Relaxed structures from a DFT study of these cases:
- H in place of one Cu atom in the top plane of the Cu(100) surface; H sits at the side of the vacancy
- H in place of one Cu atom 1.8 Å below the Cu(100) surface; H sits at the side of the vacancy
- H in place of one Cu atom 3.6 Å below the Cu(100) surface; H sits at the side of the vacancy
- H in place of one Cu atom 5.4 Å below the Cu(100) surface; H sits at the side of the vacancy

They can include metastable forms, forms that only their symmetry keeps from distorting, and reference structures, such as a clean host or a free molecule. Many lattices were held, and may come from another functional. Learned potentials proposed many of the starting structures, and made any amorphous part.

A slab (62 Cu and 1 H atoms), relaxed in rev-vdW-DF2 with the first 18 atoms held:
63
Lattice="7.6515 0 0 0 7.6515 0 0 0 24.3" pbc="T T F"
Cu 1.275 1.275 5.5
Cu 3.826 1.275 5.5
Cu 6.376 1.275 5.5
Cu 1.275 3.826 5.5
Cu 3.826 3.826 5.5
Cu 6.376 3.826 5.5
Cu 1.275 6.376 5.5
Cu 3.826 6.376 5.5
Cu 6.376 6.376 5.5
Cu 0 0 7.303
Cu 2.55 0 7.303
Cu 5.101 0 7.303
Cu 0 2.55 7.303
Cu 2.55 2.55 7.303
Cu 5.101 2.55 7.303
Cu 0 5.101 7.303
Cu 2.55 5.101 7.303
Cu 5.101 5.101 7.303
Cu 1.274 1.273 9.108
Cu 3.826 1.275 9.109
Cu 6.375 1.277 9.11
Cu 1.276 3.825 9.114
Cu 3.828 3.827 9.109
Cu 6.372 3.826 9.109
Cu 1.275 6.379 9.108
Cu 3.824 6.376 9.111
Cu 6.376 6.375 9.104
Cu 2.549 0.003 10.919
Cu 5.097 2.55 10.919
Cu 0 2.554 10.92
Cu 2.547 2.552 10.914
Cu 0.004 5.097 10.912
Cu 2.545 5.1 10.92
Cu 5.103 5.104 10.912
Cu 5.102 7.649 10.919
Cu 7.647 7.649 10.912
Cu 1.262 1.279 12.714
Cu 3.817 1.281 12.724
Cu 6.376 1.275 12.723
Cu 3.82 3.837 12.714
Cu 6.379 3.828 12.718
Cu 1.271 6.37 12.719
Cu 3.823 6.373 12.723
Cu 6.385 6.364 12.726
Cu 1.277 3.823 12.754
Cu 2.536 0.01 14.51
Cu 2.553 2.544 14.531
Cu 7.619 2.523 14.545
Cu 5.089 2.559 14.509
Cu 2.575 5.128 14.545
Cu 5.131 5.12 14.54
Cu 5.108 7.639 14.477
Cu 7.627 7.617 14.541
Cu 7.638 5.11 14.558
Cu 6.311 1.189 16.302
Cu 1.238 1.274 16.262
Cu 3.797 1.298 16.301
Cu 1.278 3.819 16.267
Cu 6.369 3.777 16.26
Cu 3.824 3.858 16.262
Cu 1.319 6.379 16.259
Cu 3.905 6.435 16.301
H 4.906 0.194 16.942

A slab (62 Cu and 1 H atoms), relaxed in rev-vdW-DF2 with the first 18 atoms held:
63
Lattice="7.6515 0 0 0 7.6515 0 0 0 24.3" pbc="T T F"
Cu 1.275 1.275 5.5
Cu 3.826 1.275 5.5
Cu 6.376 1.275 5.5
Cu 1.275 3.826 5.5
Cu 3.826 3.826 5.5
Cu 6.376 3.826 5.5
Cu 1.275 6.376 5.5
Cu 3.826 6.376 5.5
Cu 6.376 6.376 5.5
Cu 0 0 7.303
Cu 2.55 0 7.303
Cu 5.101 0 7.303
Cu 0 2.55 7.303
Cu 2.55 2.55 7.303
Cu 5.101 2.55 7.303
Cu 0 5.101 7.303
Cu 2.55 5.101 7.303
Cu 5.101 5.101 7.303
Cu 1.276 1.276 9.109
Cu 3.826 1.275 9.114
Cu 6.375 1.277 9.109
Cu 1.275 3.826 9.114
Cu 3.826 3.826 9.112
Cu 6.376 3.826 9.114
Cu 1.276 6.376 9.109
Cu 3.826 6.377 9.114
Cu 6.375 6.376 9.109
Cu 0 0.001 10.924
Cu 2.546 0.001 10.924
Cu 5.105 0.001 10.924
Cu 0 2.547 10.924
Cu 2.551 2.552 10.92
Cu 5.1 2.552 10.919
Cu 0 5.106 10.924
Cu 2.551 5.101 10.919
Cu 5.101 5.102 10.92
Cu 1.26 1.261 12.742
Cu 3.825 1.279 12.719
Cu 6.39 1.263 12.741
Cu 1.278 3.826 12.719
Cu 3.826 3.827 12.745
Cu 6.374 3.828 12.718
Cu 1.262 6.391 12.74
Cu 3.827 6.374 12.718
Cu 6.392 6.393 12.742
Cu 2.531 -0.001 14.499
Cu 5.121 0.004 14.499
Cu 2.535 2.536 14.527
Cu 5.115 2.538 14.527
Cu 7.65 2.532 14.499
Cu 0.002 5.123 14.499
Cu 2.537 5.116 14.527
Cu 5.117 5.119 14.526
Cu 1.246 1.247 16.249
Cu 3.823 1.266 16.247
Cu 1.264 3.824 16.247
Cu 6.388 3.831 16.247
Cu 3.83 6.389 16.247
Cu 6.407 6.409 16.248
Cu 6.398 1.256 16.255
Cu 3.826 3.827 16.26
Cu 1.255 6.399 16.255
H 0 0.001 16.756

A slab (62 Cu and 1 H atoms), relaxed in rev-vdW-DF2 with the first 18 atoms held:
63
Lattice="7.6515 0 0 0 7.6515 0 0 0 24.3" pbc="T T F"
Cu 1.275 1.275 5.5
Cu 3.826 1.275 5.5
Cu 6.376 1.275 5.5
Cu 1.275 3.826 5.5
Cu 3.826 3.826 5.5
Cu 6.376 3.826 5.5
Cu 1.275 6.376 5.5
Cu 3.826 6.376 5.5
Cu 6.376 6.376 5.5
Cu 0 0 7.303
Cu 2.55 0 7.303
Cu 5.101 0 7.303
Cu 0 2.55 7.303
Cu 2.55 2.55 7.303
Cu 5.101 2.55 7.303
Cu 0 5.101 7.303
Cu 2.55 5.101 7.303
Cu 5.101 5.101 7.303
Cu 1.275 1.275 9.099
Cu 3.833 1.275 9.104
Cu 6.369 1.275 9.104
Cu 1.275 3.833 9.104
Cu 3.826 3.826 9.109
Cu 6.376 3.826 9.109
Cu 1.275 6.368 9.104
Cu 3.826 6.376 9.109
Cu 6.376 6.376 9.109
Cu 5.1 0.006 10.919
Cu 5.1 2.544 10.918
Cu 2.557 2.557 10.936
Cu 7.642 2.557 10.937
Cu 0.006 5.1 10.919
Cu 2.544 5.1 10.918
Cu 5.101 5.101 10.913
Cu 2.557 7.642 10.937
Cu 7.642 7.642 10.938
H 1.274 1.274 11.037
Cu 3.809 1.275 12.722
Cu 6.387 1.275 12.722
Cu 1.275 3.809 12.722
Cu 3.822 3.822 12.714
Cu 6.377 3.822 12.714
Cu 1.275 6.386 12.722
Cu 3.822 6.377 12.714
Cu 6.377 6.377 12.715
Cu 0.012 0.012 14.484
Cu 2.538 0.011 14.485
Cu 0.011 2.538 14.485
Cu 2.537 2.537 14.485
Cu 5.1 2.55 14.509
Cu 2.55 5.1 14.509
Cu 5.1 5.1 14.506
Cu 7.649 5.1 14.509
Cu 5.1 7.649 14.509
Cu 1.275 1.274 16.233
Cu 3.823 1.274 16.247
Cu 6.377 1.274 16.247
Cu 1.274 3.822 16.247
Cu 1.274 6.377 16.247
Cu 3.82 3.82 16.258
Cu 6.376 3.821 16.259
Cu 3.821 6.376 16.259
Cu 6.377 6.377 16.259

A slab (62 Cu and 1 H atoms), relaxed in rev-vdW-DF2 with the first 18 atoms held:
63
Lattice="7.6515 0 0 0 7.6515 0 0 0 24.3" pbc="T T F"
Cu 1.275 1.275 5.5
Cu 3.826 1.275 5.5
Cu 6.376 1.275 5.5
Cu 1.275 3.826 5.5
Cu 3.826 3.826 5.5
Cu 6.376 3.826 5.5
Cu 1.275 6.376 5.5
Cu 3.826 6.376 5.5
Cu 6.376 6.376 5.5
Cu 0 0 7.303
Cu 2.55 0 7.303
Cu 5.101 0 7.303
Cu 0 2.55 7.303
Cu 2.55 2.55 7.303
Cu 5.101 2.55 7.303
Cu 0 5.101 7.303
Cu 2.55 5.101 7.303
Cu 5.101 5.101 7.303
Cu 1.277 1.275 9.115
Cu 3.821 1.273 9.108
Cu 6.379 1.274 9.117
Cu 1.278 3.823 9.117
Cu 3.827 3.832 9.104
Cu 6.376 3.826 9.114
Cu 1.28 6.38 9.107
Cu 3.826 6.376 9.121
Cu 6.37 6.375 9.103
Cu 2.534 0.019 10.938
Cu 5.099 0.003 10.923
Cu 0.018 2.535 10.911
Cu 2.553 2.543 10.921
Cu 5.09 2.543 10.907
Cu 0.009 5.114 10.907
Cu 2.548 5.106 10.923
Cu 5.105 5.099 10.916
Cu 0.011 7.651 10.92
Cu 6.385 1.247 12.722
Cu 3.797 1.281 12.718
H 0.076 2.475 12.72
Cu 1.305 3.818 12.722
Cu 3.83 3.817 12.716
Cu 6.375 3.829 12.719
Cu 1.272 6.406 12.718
Cu 3.817 6.386 12.72
Cu 6.386 6.373 12.715
Cu 2.535 0.019 14.495
Cu 5.101 0.002 14.515
Cu 0.018 2.535 14.53
Cu 2.556 2.543 14.514
Cu 5.088 2.547 14.529
Cu 0.005 5.116 14.529
Cu 2.55 5.105 14.515
Cu 5.109 5.098 14.519
Cu 0.009 7.646 14.514
Cu 1.278 1.274 16.262
Cu 3.823 1.271 16.277
Cu 6.377 1.272 16.266
Cu 1.281 3.828 16.266
Cu 3.825 3.834 16.283
Cu 6.383 3.82 16.269
Cu 1.284 6.381 16.278
Cu 3.824 6.381 16.263
Cu 6.372 6.378 16.286

A slab (62 Cu and 1 H atoms), relaxed in rev-vdW-DF2 with the first 18 atoms held:
63
Lattice="7.6515 0 0 0 7.6515 0 0 0 24.3" pbc="T T F"
Cu 1.275 1.275 5.5
Cu 3.826 1.275 5.5
Cu 6.376 1.275 5.5
Cu 1.275 3.826 5.5
Cu 3.826 3.826 5.5
Cu 6.376 3.826 5.5
Cu 1.275 6.376 5.5
Cu 3.826 6.376 5.5
Cu 6.376 6.376 5.5
Cu 0 0 7.303
Cu 2.55 0 7.303
Cu 5.101 0 7.303
Cu 0 2.55 7.303
Cu 2.55 2.55 7.303
Cu 5.101 2.55 7.303
Cu 0 5.101 7.303
Cu 2.55 5.101 7.303
Cu 5.101 5.101 7.303
Cu 1.275 1.267 9.109
Cu 3.812 1.267 9.102
Cu 6.39 1.262 9.094
Cu 1.274 3.83 9.111
Cu 3.83 3.822 9.109
Cu 6.384 3.839 9.102
Cu 1.26 6.392 9.12
Cu 3.821 6.377 9.111
Cu 6.385 6.376 9.109
Cu 2.516 0.003 10.91
H 6.463 1.189 10.906
Cu 0.032 2.539 10.91
Cu 2.557 2.543 10.91
Cu 5.099 2.553 10.91
Cu 2.541 5.111 10.91
Cu 5.109 5.095 10.91
Cu 7.649 5.136 10.91
Cu 5.112 7.621 10.91
Cu 1.278 1.266 12.711
Cu 3.812 1.266 12.717
Cu 6.393 1.259 12.718
Cu 1.275 3.83 12.708
Cu 3.831 3.821 12.709
Cu 6.386 3.84 12.717
Cu 1.26 6.392 12.699
Cu 3.822 6.377 12.708
Cu 6.386 6.374 12.711
Cu 0.002 2.547 14.509
Cu 5.104 2.548 14.51
Cu 2.552 2.553 14.52
Cu 0.005 5.107 14.517
Cu 2.554 5.098 14.507
Cu 5.099 5.1 14.52
Cu 0.003 7.65 14.515
Cu 2.546 7.647 14.517
Cu 5.106 7.65 14.509
Cu 1.277 1.275 16.276
Cu 3.828 1.274 16.265
Cu 6.378 1.275 16.274
Cu 1.278 3.828 16.268
Cu 3.827 3.826 16.276
Cu 6.379 3.825 16.264
Cu 1.28 6.373 16.279
Cu 3.825 6.375 16.268
Cu 6.377 6.375 16.275

A slab (62 Cu and 1 H atoms), relaxed in rev-vdW-DF2 with the first 18 atoms held:
63
Lattice="7.6515 0 0 0 7.6515 0 0 0 24.3" pbc="T T F"
Cu 1.275 1.275 5.5
Cu 3.826 1.275 5.5
Cu 6.376 1.275 5.5
Cu 1.275 3.826 5.5
Cu 3.826 3.826 5.5
Cu 6.376 3.826 5.5
Cu 1.275 6.376 5.5
Cu 3.826 6.376 5.5
Cu 6.376 6.376 5.5
Cu 0 0 7.303
Cu 2.55 0 7.303
Cu 5.101 0 7.303
Cu 0 2.55 7.303
Cu 2.55 2.55 7.303
Cu 5.101 2.55 7.303
Cu 0 5.101 7.303
Cu 2.55 5.101 7.303
Cu 5.101 5.101 7.303
Cu 1.288 1.288 9.134
Cu 3.826 1.27 9.118
Cu 6.364 1.288 9.134
Cu 1.27 3.826 9.119
Cu 3.826 3.826 9.114
Cu 6.382 3.826 9.118
Cu 1.288 6.364 9.134
Cu 3.826 6.382 9.118
Cu 6.363 6.364 9.134
H 0 0 9.187
Cu 2.533 0 10.93
Cu 5.118 0 10.93
Cu 0 2.534 10.93
Cu 2.548 2.548 10.921
Cu 5.103 2.549 10.921
Cu 0 5.119 10.93
Cu 2.548 5.104 10.921
Cu 5.103 5.104 10.921
Cu 1.263 1.263 12.699
Cu 3.826 1.274 12.719
Cu 6.389 1.263 12.699
Cu 1.274 3.826 12.719
Cu 3.826 3.826 12.712
Cu 6.378 3.826 12.719
Cu 1.263 6.389 12.699
Cu 3.826 6.378 12.719
Cu 6.389 6.389 12.699
Cu 0 0.001 14.508
Cu 2.545 0 14.514
Cu 5.108 0.001 14.513
Cu 0 2.545 14.514
Cu 2.551 2.552 14.518
Cu 5.101 2.552 14.518
Cu 0 5.108 14.513
Cu 2.552 5.101 14.518
Cu 5.1 5.101 14.518
Cu 1.276 1.276 16.275
Cu 3.826 1.276 16.267
Cu 6.376 1.276 16.275
Cu 1.275 3.826 16.267
Cu 3.826 3.826 16.281
Cu 6.376 3.826 16.267
Cu 1.276 6.376 16.275
Cu 3.826 6.377 16.267
Cu 6.376 6.376 16.275
